Calculated properties

monoclinic ZrO2 (P21/c), C on O's site next to C on O's site, charge -1, spin 1/2, on the O site with 4 Zr at a mean 2.21 Å and the O site with 3 Zr at a mean 2.09 Å, about C1 symmetry, nucleus: O with 3 Zr at 2.03 to 2.16 Å, 2.99 Å from the atom with the most spin; DD-PBE0 on HSE06 geometries (remark: this charge is never the stable one); isotropic hyperfine parameter a for ¹⁷O: -4.25 MHz; ¹⁷O dipolar hyperfine coupling T (A∥ = a_iso + 2T): -3.33 MHz; C_Q(¹⁷O): -0.51 MHz; Voronoi spin population of the atom: 0.028 electrons
antipolar orthorhombic (Pbca) ZrO2 with Ga on 6.25% of the cation sites and compensating vacancies on 1.56% of the O sites, clamped to the polar phase's (111) plane at +1% biaxial strain, in its own lowest orientation, one quasi-random Zr30Ga2O63 cell; HSE06 on r²SCAN+rVV10 geometries (remark: not checked against measurements); relative energy with respect to the ferroelectric Pca2_1 film: 14.4 meV per formula unit